First-principles data

[DFT (LDA)] Sn7C [P3m1, No. 156] (remark: doubtful): density of states within about 0.2 eV of the Fermi energy = 0.327 states/eV per atom
[DFT-PBE] Fe7Pd [Cmmm, No. 65]: density of states within about 0.2 eV of the Fermi energy = 0.925 states/eV per atom, spin polarization around the Fermi energy = 5.17 %, max. atomic spin moment ms = 2.683 Bohr magnetons
[DFT-PBEsol] BiP6 [C2/m, No. 12], under uniaxial strain of +1% in the [001] direction: density of states within about 0.2 eV of the Fermi energy = 0.406 states/eV per atom, total energy per atom referenced to zero strain = 0.216 meV/atom, σ (uniaxial, tension positive) = 0.418 GPa
[AM05] Ag6ZnSn [Pmm2], +2.4% biaxial strain in the (100) plane: density of states within about 0.2 eV of the Fermi energy = 0.322 states/eV per atom